Calculated properties

TbOCl in P4/nmm was studied in DFT (r2SCAN), where its electron density-of-states effective mass equals 0.52 m0, its Nc at room temperature equals 9.4e+18 per cm³, its energy offset of the second conduction band from the first equals 0.23 eV, its hole effective mass mh* equals 1.7 m0, its DOS effective mass m*_DOS (holes) equals 5.0 m0 and its effective density of states in the valence band at room temperature equals 2.8e+20 per cm³.
Ti3Mn2Co in No. 123 was studied in DFT (r2SCAN), where its mean atomic volume equals 13 Å^3/atom.